Calculated properties

Within r2SCAN+rVV10//rev-vdW-DF2, PtF6* on Si-terminated PtSi(011) (setting with b < a < c) (remark: the same calculation in rev-vdW-DF2 missed its lab check; some starts fell apart, so it may be short-lived) is found to have an adsorption energy (negative values indicate binding) of -7.24 eV and a formation energy relative to Pt(s), HF(g) and H2(g) of 1.54 eV.

dicobalt hexacarbonyl tert-butylacetylene adsorbed on bare bixbyite In2O3(111) (coverage 0.56 per nm², intact) was studied in rev-vdW-DF2//r2SCAN+rVV10 (remark: not checked against measurements; at best metastable, as a reacted form is lower in r2SCAN+rVV10; a bond of the surface opens), where its E_ads (negative for stable adsorption) equals -1.07 eV.

CoCp(CO)2 adsorbed on Co/Si-terminated CoSi(100) precovered with 20.5 Co per nm² (1.56 nm² cell) was studied in rev-vdW-DF2 (remark: this method missed its lab check on clean surfaces; a pose with a barely broken bond is lower; an adsorbed state may be short-lived; it may split as it lands), where its adsorption energy (negative values indicate binding) equals -3.33 eV.

Within r2SCAN+rVV10//rev-vdW-DF2, Al(CH3)2Cl adsorbed on Al-terminated Al3Ti(110) (remark: the same calculation in rev-vdW-DF2 missed its lab check; an adsorbate has partly split; some starts fell apart, so it may be short-lived) is found to have an adsorption energy (negative values indicate binding) of -1.09 eV and a formation energy relative to Al(s), CH4(g), HCl(g) and H2(g) of -0.87 eV.

Within HSE06-D3//r2SCAN+rVV10, SiH2Cl2 adsorbate on a bare α-Al2O3(0001) slab (coverage 0.73 per nm², intact) (remark: not checked against measurements; at best metastable, as a reacted form is lower in r2SCAN+rVV10) is found to have an E_ads (negative for stable adsorption) of -1.10 eV.

Within r2SCAN+rVV10, Sn(NMe2)4 adsorbed on fluorinated monoclinic HfO2(001), with 7.6 bridging F per nm² (coverage 0.95 per nm², intact) (remark: not checked against measurements; one of several forms of this termination; the surface is metastable, as it has a lower form) is found to have an E_ads (negative for stable adsorption) of -3.07 eV.

Within ωB97M-V//r2SCAN+rVV10, Br2 adsorbed on Si(111), with one H on each top Si atom (coverage 0.87 per nm², intact) (remark: not checked against measurements; at best metastable, as a reacted form is lower in r2SCAN+rVV10) is found to have an E_ads (negative for stable adsorption) of -0.16 eV.

Within CCSD(T)-corrected RPA+rSE//r2SCAN+rVV10, AlCl3 adsorbed on an α-cristobalite SiO2(101) slab carrying 4.9 OCH3 per nm² (coverage 0.61 per nm², intact) (remark: not checked against measurements; counts from the monomer, though the vapour can be largely dimers; at best metastable, as a reacted form is lower in r2SCAN+rVV10) is found to have an E_ads (negative for stable adsorption) of -1.63 eV.

Within RPBE-D3//r2SCAN+rVV10, HfCp2Cl2 adsorbed on Si0.5Ge0.5(100)-(2×1), with one H on each dimer atom (coverage 0.82 per nm², intact) (remark: not checked against measurements; one random arrangement of the alloy) is found to have an E_ads (negative for stable adsorption) of -0.58 eV.

O2 on C2H5-precovered Ru(0001) (5.9 C2H5/nm²) (1.02 nm² cell) was studied in RPBE//rev-vdW-DF2 (remark: the same calculation in rev-vdW-DF2 missed its lab check on clean surfaces; an adsorbed state may be short-lived), where its adsorption energy (negative values indicate binding) equals -0.99 eV.

RuCp2 adsorbed on Mo(110), with half a layer of O in threefold hollows (2×1) (coverage 0.89 per nm², intact) was studied in vdW-DF2 (remark: not checked against measurements), where its E_ads (negative for stable adsorption) equals -0.58 eV.

Within ωB97M-V//r2SCAN+rVV10, GaEt3 adsorbed on a free monolayer of MoS2 (coverage 0.72 per nm², intact) (remark: not checked against measurements) is found to have an E_ads (negative for stable adsorption) of -0.87 eV.

Within rev-vdW-DF2, InMe3 adsorbed on bare Al(111) (coverage 0.91 per nm², intact) (remark: the same calculation in r2SCAN+rVV10 missed its lab check; at best metastable, as a reacted form is lower in r2SCAN+rVV10) is found to have an E_ads (negative for stable adsorption) of -0.73 eV.

Within RPA@PBEsol//r2SCAN+rVV10, TiCl4/hydroxylated wz-ZnO(0001) with a bridging OH coverage of 5.6 nm⁻² (coverage 0.92 per nm², intact) (remark: not checked against measurements; the slab has an unscreened polarization field; a bond of the surface opens) is found to have an E_ads (negative for stable adsorption) of -3.58 eV.

Within ωB97M-V//r2SCAN+rVV10, HfCp(NMe2)3 adsorbed on a free monolayer of h-BN (coverage 0.74 per nm², intact) (remark: not checked against measurements) is found to have an E_ads (negative for stable adsorption) of -0.81 eV.

SiH2(NHtBu)2 adsorbed on bare NiSi(010), in the setting Pnma, whose b is the shortest axis (coverage 0.44 per nm², intact) was studied in rev-vdW-DF2 (remark: not checked against measurements; the thin slab distorts; the surface is metastable, as it has a lower form), where its E_ads (negative for stable adsorption) equals -2.09 eV.

Within rev-vdW-DF2, Si3H8 on the Si/Ti-terminated C54 TiSi2(131) surface (a < b < c setting) (remark: this method missed its lab check) is found to have an adsorption energy (negative values indicate binding) of -2.23 eV and a reaction energy of formation from gaseous SiH4 and gaseous H2 of -2.07 eV.

SiMe4 adsorbed on TiN(111), with a full layer of O in the places of the next N, and H on one O in three (coverage 1.08 per nm², intact) was studied in r2SCAN+rVV10 (remark: not checked against measurements; an idealized termination), where its E_ads (negative for stable adsorption) equals -0.53 eV.

Within optB88-vdW//rev-vdW-DF2, Al(C2H5)2F adsorbed on the Al/Rh termination of RhAl(110) (remark: the same calculation in rev-vdW-DF2 missed its lab check) is found to have an adsorption energy (negative values indicate binding) of -1.90 eV and a formation energy relative to Al(s), CH4(g), HF(g) and H2(g) of -0.64 eV.

Within optB88-vdW//rev-vdW-DF2, SiH3N(C(CH3)(NCH3))(CH3) adsorbed on Si-terminated MnP-type RhSi(011) (axes b < a < c) (remark: the same calculation in rev-vdW-DF2 missed its lab check; some starts fell apart, so it may be short-lived) is found to have an adsorption energy (negative values indicate binding) of -1.73 eV and a reaction energy of formation from gaseous CH4, NH3, SiH4 and H2 of 2.44 eV.

Within ωB97M-V//r2SCAN+rVV10, clean MgO(100) with adsorbed BF3 (coverage 0.71 per nm², intact) (remark: not checked against measurements) is found to have an E_ads (negative for stable adsorption) of -2.25 eV.

Al(Me-amd)(C2H5)2 adsorbed on Al-terminated θ-CuAl2(001) (Me-amd: N,N'-dimethylacetamidinate) was studied in r2SCAN+rVV10//rev-vdW-DF2 (remark: the same calculation in rev-vdW-DF2 missed its lab check), where its adsorption energy (negative values indicate binding) equals -2.00 eV and its formation energy relative to Al(s), CH4(g), NH3(g) and H2(g) equals 5.01 eV.

Within HSE06-D3//r2SCAN+rVV10, aniline adsorbed on β-Si3N4(0001) with 6.0 NH2 and 6.0 NH per nm² (coverage 0.67 per nm², intact) (remark: not checked against measurements) is found to have an E_ads (negative for stable adsorption) of -0.71 eV.

adsorbed NH3 on bare Ni(100) (coverage 1.04 per nm², intact) was studied in rev-vdW-DF2 (remark: the same calculation in r2SCAN+rVV10 missed its lab check), where its E_ads (negative for stable adsorption) equals -1.08 eV.

Within vdW-DF2, H2O on a (2×1)-O overlayer at threefold hollows on W(110), θ_O = 1/2 ML (coverage 0.88 per nm², intact) (remark: not checked against measurements) is found to have an E_ads (negative for stable adsorption) of -0.49 eV.

CpH adsorbed on bare Cu(111) (coverage 1.14 per nm², intact) was studied in vdW-DF2 (remark: the same calculation in r2SCAN+rVV10 missed its lab check), where its E_ads (negative for stable adsorption) equals -0.43 eV.

Within RPBE//rev-vdW-DF2, SiH3Br adsorbed on Si-terminated TiSi(210) (axes b < c < a) (remark: the same calculation in rev-vdW-DF2 missed its lab check) is found to have an adsorption energy (negative values indicate binding) of -0.64 eV and a formation energy (gas-phase references: SiH4, HBr, H2) of -1.32 eV.

Within optB88-vdW//rev-vdW-DF2, Ta((CH3)3CN)(N(CH3)2)3 adsorbed on Al-terminated Al3Ta(110) (remark: the same calculation in rev-vdW-DF2 missed its lab check) is found to have an adsorption energy (negative values indicate binding) of -2.70 eV and a formation energy relative to Ta(s), CH4(g), NH3(g) and H2(g) of 4.67 eV.

atomic F adsorbed on bare tetragonal SrTiO3(001), SrO-ended (coverage 0.83 per nm²) was studied in RPBE-D3//r2SCAN+rVV10 (remark: not checked against measurements; the real surface's reconstruction is left out), where its E_ads (negative for stable adsorption) equals -3.25 eV and its adsorption energy relative to ½ F2 equals -2.27 eV.

BH3 on hydroxylated anatase TiO2(001) with 4.7 terminal OH per nm² (coverage 0.78 per nm², intact) was studied in r2SCAN+rVV10 (remark: not checked against measurements; the real surface's reconstruction is left out; counts from the monomer, though the vapour can be largely dimers; at best metastable, as a reacted form is lower in r2SCAN+rVV10), where its E_ads (negative for stable adsorption) equals -1.26 eV.

the adsorbed CH3Cl species on the N-terminated (10-11) facet of ε-phase TaN was studied in r2SCAN+rVV10//rev-vdW-DF2 (remark: the same calculation in rev-vdW-DF2 missed its lab check), where its adsorption energy (negative values indicate binding) equals -1.26 eV and its formation energy (gas-phase references: CH4, HCl, H2) equals -0.32 eV.

Within r2SCAN+rVV10, MoF6 on H-covered Co(0001) (θ_H = 1 ML, fcc hollows) (coverage 1.19 per nm², intact) (remark: not checked against measurements) is found to have an E_ads (negative for stable adsorption) of -0.63 eV.